Simulation summary

MoO2 adsorbed on the Mo/N-terminated (001) surface of β-Mo2N by detailed balance with unit sticking on rev-vdW-DF2 (remark: this method missed its lab check on binding energies) -> log10 of the desorption rate constant in s⁻¹ (200 °C) -47.8, log10 of the desorption rate constant in s⁻¹ (300 °C) -36.3, log10 of the desorption rate constant in s⁻¹ (400 °C) -28.2
bond scission of adsorbed N(CH3)3 that gives CH3N(CH2)CH3* and H* on copper (111) by RPBE//rev-vdW-DF2 (remark: the reactant is unbound in this method, so this means little) -> activation barrier from the adsorbed reactant 0.98 eV